## europium (Eu) (P63/mmc)
DFT (PBEsol) results
remark: doubtful
density of states within about 0.2 eV of the Fermi level: 1.874 states/eV per atom